Computed values

crystal; space group; system; theory; result
CaPt4Au8; C2/m; neutral Au vacancy (next to 5 Au, 1 Ca and 4 Pt), 26-atom cell; r²SCAN+SOC; DOS within ~0.4 eV of EF 0.462 states/eV per atom
PdRh3; #123; Ir_Rh center (next to 12 Rh), 1 out of 24; r²SCAN; DOS within ~0.4 eV of EF 1.395 states/eV per atom
CoPtNi3Al3; P4mm; neutral Al vacancy (site 1 of 3), 32-atom cell; HSE; DOS within ~0.4 eV of EF 0.389 states/eV per atom
EuP2Ru2; #139; neutral V_Eu center, simulation box of 25 atoms; HSE; "DOS within ~0.4 eV of EF 0.296 states/eV per atom; spin polarisation in the vicinity of the Fermi level 12.93 %; total spin moment ms of the cell 27.8 Bohr magnetons; largest atomic spin magnetic moment 6.888 Bohr magnetons"
Cu3La4O4S4; #42; -; r²SCAN; DOS within ~0.4 eV of EF 0.431 states/eV per atom
Nb3B2; P4/mbm; -; HSE; DOS within ~0.4 eV of EF 0.240 states/eV per atom
La2RhZn3; Pmm2; Pt substituting for Rh, 1 in 4; HISS; DOS within ~0.4 eV of EF 0.596 states/eV per atom
B6ScV2; #191; neutral Vac_V center, simulation box of 27 atoms; MVS; DOS within ~0.4 eV of EF 0.223 states/eV per atom
L12 Al3Ti; #221; W_Ti center, 6.25% W doping; GGA-PBEsol; DOS within ~0.4 eV of EF 0.559 states/eV per atom
OTi; #189; Co_Ti center (6-fold site), 1 out of 18; GGA-PBEsol; "DOS within ~0.4 eV of EF 0.245 states/eV per atom; spin polarisation in the vicinity of the Fermi level -2.99 %; total spin moment ms of the cell 1.426 Bohr magnetons; largest atomic spin magnetic moment 1.282 Bohr magnetons"
HfMgPd2; #225; -; SG4; DOS within ~0.4 eV of EF 0.593 states/eV per atom
Nb2GaC MAX phase; P63/mmc; -; rev-vdW-DF2; DOS within ~0.4 eV of EF 0.412 states/eV per atom